First-principles data

gaseous ClF (name: chlorine monofluoride) was studied in binary-encounter-Bethe (BEB) theory on G0W0 levels//ωB97X-D3(BJ) (remark: not checked against measurements), where its ionization rate constant K_iz for Maxwellian electrons at T_e = 2 eV equals 3.6e-17 m³/s, its ionization rate constant K_iz for Maxwellian electrons at T_e = 3 eV equals 4.2e-16 m³/s, its ionization rate constant K_iz for Maxwellian electrons at T_e = 5 eV equals 3.6e-15 m³/s and its ionization rate constant K_iz for Maxwellian electrons at T_e = 10 eV equals 2.3e-14 m³/s. Within r2SCAN+rVV10, wurtzite GaN with Mg on 8.33% of the cation sites and Hf on 8.33% of the cation sites ((0001) film at +2% biaxial strain, one quasi-random Ga40Mg4Hf4N48 cell, uniform polarization reversal through the layered hexagonal structure) is found to have a V/N_cation at the transition state of 22.50 Å³, a c/a at the transition state of 1.455 and a calculated band gap (at the transition state) of 1.9 eV. A C atom (bonded to 3 C and As) of intact adsorbed AsH2(tBu) on bare Cu(111) surface (adsorbate coverage of 1.14 per nm²) was studied in r2SCAN ΔSCF on r2SCAN+rVV10 geometries (remark: not checked against measurements), where its initial-state part of the C 1s shift (relative to C bonded to 3 C and As in gaseous AsH2(tBu), after adding the adsorbate-free surface's work function) equals 1.51 eV. Within PBEsol molecular dynamics, one impact of a neutral 8 eV He atom on pristine W(100) (normal incidence, impact parameter 1.87 Å to a topmost W and 0.60 Å to a second W 1.5 Å below the top, T = 0 K) (remark: not checked against measurements; the slab relaxed to another structure in this functional; one trajectory, not a mean) is found to have a number of slab bonds that remain broken of 0.00. Within HSE06 on r2SCAN geometries, an O atom (bonded to 3 Ga; 3.62 Å from the defect) at an O vacancy (charge 0; the missing O was bonded to 2 Ga and 1 Zn; nearest metals Ga at 1.3 Å, Zn at 1.8 Å, Ga at 2.4 Å, Ga at 2.9 Å and Zn at 3.5 Å) in amorphous gallium zinc oxide with an atomic Ga:Zn ratio of 5:1 (remark: such values missed their lab check; a learned potential made the glass) is found to have a NQCC C_Q for ¹⁷O of 4.73 MHz. An O atom (bonded to 1 In and 2 Ga; 3.45 Å from the defect) at interstitial H (charge -1; as a hydroxyl; nearest metals Ga at 2.3 Å, In at 2.6 Å, In at 2.8 Å, In at 2.8 Å and Ga at 3.0 Å) in amorphous In-Ga-Zn oxide (In:Ga:Zn = 3:1:2) was studied in DFT (r2SCAN) (remark: not checked against measurements; a learned potential made the glass; it may ionize in a larger cell; metals trap two of the electrons, and in HSE06 such forms are almost never as stable as charge +1; without the cell's charged background, about 0.2 eV higher per unit of positive charge; with the core hole its sign may differ), where its O 1s XPS binding energy shift (initial-state approximation) referenced to the mean of all O sites in the defect-free film equals -0.05 eV and its change in the atom's initial-state O 1s binding energy on introducing the defect equals -0.17 eV. MoF6 adsorbed on Mo(321) already carrying 7.2 CO adsorbates per square nanometre (periodic surface cell of 1.11 square nanometres) was studied in rev-vdW-DF2 (remark: a rough estimate, and no saddle; the path's top lies elsewhere), where its energy cost of forcing the molecule through the layer, with respect to the gas equals 0.19 eV. An ordered alloy with Ge substituting for 1 of 8 In atoms in InP (F-43m) (cell formula In7GeP8, SG F-43m, charge 0, shear plane (111), shear direction [11-2], other σ_ij = 0) was studied in DFT (r2SCAN), where its strain normal to the shear plane at 21% shear strain equals 0.2 %, its strain normal to the shear plane at 24.5% shear strain equals -0.1 %, its strain normal to the shear plane at 28% shear strain equals -0.5 %, its strain normal to the shear plane at 31.5% shear strain equals -1.0 %, its strain normal to the shear plane at 35% shear strain equals -1.4 % and its strain normal to the shear plane at 38.5% shear strain equals -1.9 %. Within r2SCAN on HSE06 geometries, F_C-P_C in 4H-SiC (4H polytype, charge +1, spin 1/2, on the quasi-cubic site of C and the quasi-cubic site of C, about C1 symmetry, nucleus: P with 4 Si at 2.16 to 2.24 Å, part of the defect, 3.54 Å from the atom with the most spin) is found to have a ∫(ρ↑ − ρ↓) dV over the atom's Voronoi cell of 0.021 electrons. Ca_Y-N_O in cubic Y2O3 (energetically preferred configuration in each charge state) was studied in hybrid DFT (HSE06) (remark: not checked against measurements), where its trace of the relaxation volume tensor for q = +1, E_F at the VBM equals 4.5 Å³ and its relaxation volume for q = +1, E_F at the CBM equals 9.1 Å³. Within RPBE//rev-vdW-DF2, the reaction Pt(CH3)3(Cp)* → Pt(CH3)2(Cp)* + CH3* on Si-terminated PtSi(011) (axes b < a < c) precovered with 3.8 N(CH3)2 per nm² (periodic surface cell of 1.58 square nanometres) (remark: it binds differently on the clean surface) is found to have a coverage-induced shift of the transition-state energy from its clean-surface value, both relative to the gas phase of 1.25 eV. Within rev-vdW-DF2, an ordered monolayer of the alcohol C10H5F17O (R-OH → RO* + ½ H2, R = 1H,1H,2H,2H-perfluorodecyl) on bare Co(0001) (3.81 molecules per nm², 2 per cell) (remark: not checked against measurements) is found to have a grafting energy per molecule from the vapour onto the ungrafted surface (favourable when negative) of -1.38 eV, a SAM formation energy per area vs the unfunctionalized surface and gas-phase precursor (favorable when negative) of -5.3 eV/nm² and a work function Φ of the uncoated substrate of 5.23 eV. Within PW6B95-D3(BJ)//ωB97X-D3(BJ), the gas-phase proton-transfer reaction SiH2I2 + HN(CH3)2 → SiHI2N(CH3)2 + H2 is found to have a ΔH_rxn at 298 K of -62.6 kJ/mol. an unsupported (0001) nanosheet of 10 cation layers taken from the wurtzite polymorph of GaN (P6_3mc) ((2×2) surface cell, 1 N³⁻ per 35 Å² transferred from the negative to the positive polar face) was studied in PBEsol on r2SCAN+rVV10 geometries (remark: not checked against measurements; unsure, as the film's gap is nearly or fully closed in r2SCAN+rVV10), where its surface energy γ (mean of both faces) equals 2.7 J m-2, its E_rel (ref. bulk WZ, P63mc) equals 290.9 meV per cation, its energy change relative to the bare film per pair of surface charges added (negative = favorable) equals -2.137 eV and its vacuum level offset ΔE_vac (positive polar face minus negative polar face) equals -1.19 eV. Within r2SCAN ΔSCF on r2SCAN+rVV10 geometries, an O atom (in C8H24GeO2SbSi2; bonded to C and Ge; accepting an H bond from O; one of 2 alike) of the adsorbed product of the step O-Ge(OMe)3* + Sb(SiMe3)3 → O-Ge(OMe)2(Sb(SiMe3)2)* + SiMe3(OMe) (earlier: Ge(OMe)4 binds at O-H and loses OMe as MeOH) on α-cristobalite SiO2(101) surface with 4.9 single silanol groups per nm² (adsorbate coverage of 0.61 per nm²) (remark: its lab check passed, but had no case like this; the product may have lower forms; less sure, as electrons probably drifted into a level that the hole pulls down) is found to have a binding energy E_b of the oxygen 1s level with respect to the vacuum level of the surface without adsorbates (calibrated to one measured line) of 537.60 eV, a ΔE_B(O 1s) relative to the substrate line of -0.37 eV and a final-state (screening) contribution to the O 1s binding energy shift from the substrate line of -0.73 eV. Within hybrid DFT (HSE06), Ga_Hf-Ta_Hf in HfZrO4 (Pc) (ordered alloy, lowest-energy configuration for each charge state) (remark: not checked against measurements) is found to have a lowest eigenvalue of the elastic dipole tensor in charge state -2, with the Fermi level at the VBM (positive for lattice expansion) of -2.6 eV, an intermediate principal component of the defect elastic dipole in charge state -2, Fermi energy at the valence-band maximum, positive for a defect that expands the host of 9.6 eV and a P_max(q = -2, E_F = E_VBM), largest eigenvalue of the elastic dipole tensor (positive = expansion) of 12.5 eV. Within hybrid DFT (HSE06), the Mg_Zr defect in ZrO2 (P42/nmc) (remark: a further charge may be stable) is found to have a most positive thermodynamically stable charge state of 0.00 e. a regular Si-Si bond near the SiO2/relaxed Si0.5Ge0.5(001) interface (0.7 Å into the Si0.5Ge0.5 from interface 2, at a site bonded to 1 Ge + 1 O + 2 Si) was studied in TASK (remark: one site in one model; shallow levels aren't counted), where its stable charge state for E_F from E_V to E_C in Si0.5Ge0.5 equals 0.00 e. Within binary-encounter-Bethe (BEB) theory on G0W0 levels//ωB97X-D3(BJ), gaseous TiCl4(py) (name: tetrachloro(pyridine)titanium) (remark: not checked against measurements) is found to have an ionization rate constant K_iz for Maxwellian electrons at T_e = 2 eV of 6.5e-16 m³/s, an ionization rate constant K_iz for Maxwellian electrons at T_e = 3 eV of 6e-15 m³/s, an ionization rate constant K_iz for Maxwellian electrons at T_e = 5 eV of 4.1e-14 m³/s and an ionization rate constant K_iz for Maxwellian electrons at T_e = 10 eV of 2.1e-13 m³/s. Within DFT (r2SCAN), an O atom (neighbours Ga at 1.96 Å (which has 5 O), In at 2.08 Å (6 O), In at 2.08 Å (5 O); 2.61 Å from the defect) at an O vacancy holding one H (charge +1; as H on metal; the missing O was bonded to 4 In; nearest metals In at 2.2 Å, In at 2.2 Å, In at 2.4 Å, In at 2.6 Å and In at 3.6 Å) in amorphous indium gallium oxide with an atomic In:Ga ratio of 2:1 (remark: not checked against measurements; a learned potential made the glass; without the cell's charged background, about 0.2 eV higher per unit of positive charge; with the core hole its sign may differ) is found to have an O 1s XPS binding energy shift (initial-state approximation) referenced to the mean of all O sites in the defect-free film of -0.45 eV and a change in the atom's initial-state O 1s binding energy on introducing the defect of 0.33 eV. The reaction O-H* + O-Ti(OH)3* → (O)2Ti(OH)2* + H2O (condensation; following O-H* + TiCl4 → O-TiCl3* + HCl and then O-TiCl3* + H2O → O-TiCl2(OH)* + HCl and then O-TiCl2(OH)* + H2O → O-TiCl(OH)2* + HCl and then O-TiCl(OH)2* + H2O → O-Ti(OH)3* + HCl; the grafted Ti is bonded to two O of the surface) on hydroxylated anatase TiO2(001), with 4.7 terminal OH per nm² (1.28 nm² cell) was studied in rev-vdW-DF2//r2SCAN+rVV10 (remark: not checked against measurements; the path ends above the lowest product, and the step's own rise may be far lower), where its overall activation energy, largest rise from any state to a later one, with desorption included equals 1.72 eV. V_O in amorphous In-Ga-Zn-O (In:Ga:Zn = 2:1:3 at. ratio) (mean of the values at the individual sites) was studied in r2SCAN + transition-state theory (remark: a learned potential made the glass; not checked against measurements), where its log10 vacancy hopping rate [s⁻¹], lowest-E_a jump, charge +2, 100 °C equals 5.0 and its log10 vacancy hopping rate [s⁻¹], lowest-E_a jump, charge +2, 250 °C equals 7.2. anatase TiO2 (I41/amd) doped with Sn on 3.12% of the Ti sites (9.1×10²⁰ cm⁻³) (periodically doped with neutral impurities, r2SCAN cell parameters from before doping, excluding SOC) was studied in TASK on r2SCAN geometries (remark: not checked against measurements), where its doping-induced valence band edge shift (aligned at the host cores) equals -0.009 eV, its retained spectral weight at the valence band maximum (VBM) equals 99 %, its Sn-projected weight of the valence-band edge equals 0.1 %, its doping-induced conduction band edge shift (aligned at the host cores) equals 0.046 eV, its Bloch spectral weight of the CB edge equals 92 % and its tin character of the conduction band edge equals 0.0 %. An ordered monolayer of the sulfonic acid C12H26O3S (R-SO3H → RSO3* + ½ H2, R = dodecyl) on bare Ta(110) (3.72 molecules per nm², 2 per cell) was studied in optB88-vdW on rev-vdW-DF2 geometries (remark: this kind of calculation missed its lab check; such changes were mostly too negative; noisy by about 0.05 eV), where its work function change upon coating equals -2.72 eV.